First-principles data

Crystal & Symmetry & Case & Theory & Remark & Result \\
\hline
MgO & Fm-3m & P on O's site, net spin 0 μB at charge +5 and 1 μB at charge +4 & DD-r2SCAN & it has rearranged away from the named sites; one charge is never the lowest (negative U); an unsure charge correction; such values missed their lab check & vertical emission energy for radiative electron capture at charge state +5 3.23 eV; vertical valence-band-to-defect transition energy, initial charge +5 5.40 eV \\
wurtzite AlN with Lu on 8.33% of the cation sites & - & (0001) film at -3% biaxial strain, one quasi-random Al44Lu4N48 cell & PBEsol & the same calculation in r2SCAN+rVV10 missed its lab check & high-frequency dielectric constant perpendicular to the c axis 4.77; high-frequency relative permittivity ε$_{∞}$ along c 5.03 \\
Ir & Fm-3m, No. 225 & free-standing 3.11 nm thick (111) film, thickness 14 ML, temperature 300 K, current direction [10-1] & PBEsol on rescaled r2SCAN geometries & not checked against measurements & G$_{ball}$/W 70.2 G₀/nm; specific ballistic conductance G$_{b}$/A 1.76 ×10¹⁵ S/m²; bulk-normalized ballistic conductance per area 0.860; fraction of bulk conductivity at the same constant scattering time 0.730 \\
rutile TiO$_{2}$ with 2 Al_Ti and 1 V_O per 8-f.u. cell & - & lowest-energy configuration found, (110) film epitaxially strained to SnO$_{2}$, space group P1, axes of the ideal rutile cell with a ≤ b & r2SCAN+rVV10 & not checked against measurements; the cell is polar, so this may be a frozen ferroelectric's response; undoped rutile TiO2 comes out much too soft; includes local shifts around the defects & ionic contribution to the polarization based on formal charges 11.2 μC cm⁻² \\
hydroxylated monoclinic ZrO2(-111), with 4.5 bridging OH per nm² & - & HfCl4 adsorbed on a full inhibitor layer of ethanol (bound by EtOH + OH* → C2H5O* + H2O; 4.5 per nm²), less one molecule per cell,, 1.33 nm² cell, gas at 10 Pa & transition-state theory on HSE06-D3(BJ)//r2SCAN+rVV10 & not checked against measurements; with estimated vibrations & lg θ$_{eq}$ for molecular adsorption at 250 °C, with no reactions considered 0.0 \\
HfO$_{2}$ (monoclinic, (010) orientation) between TiN(001) electrode layers & - & O atom (bonded to 3 Hf at 2.08 to 2.23 Å; 2.3 Å from the defect's centre; 3.6 Å into the monoclinic HfO2(010) from the electrode's outer plane) at H on O's site (1.8 Å into the monoclinic HfO2(010) from the electrode's outer plane) in a stack & LAK ΔSCF on r2SCAN geometries & atoms' shifts narrowly missed their lab check; one small model of the interface; the stack has a lower, rebuilt form; the shift's zero is unsure by a few tenths of an eV & ΔE$_{B}$(O 1s) with respect to the mean E$_{B}$ 3 to 5.5 Å from the metal in monoclinic HfO$_{2}$(010) without the defect -0.21 eV \\
scandium-doped wurtzite GaN (8.33% of cation sites) & - & (0001) film, equibiaxial strain -1%, one SQS realization, cell contents Ga$_{44}$Sc$_{4}$N$_{48}$ & r2SCAN+rVV10 & this method missed its lab check & high-frequency dielectric constant perpendicular to the c axis 5.42; high-frequency relative permittivity ε$_{∞}$ along c 5.65 \\
TaF$_{5}$/c-TaN(100), clean surface, distorted & - & associative (non-dissociative) adsorption at 0.65 nm⁻² & r2SCAN+rVV10 & this method missed its lab check; distant slab atoms move, so it may depend on the cell's size; the thin slab distorts; counts from the monomer, though the vapour can be largely dimers; the surface is metastable, as it has a lower form & adsorption energy, negative when adsorption is favourable -4.12 eV \\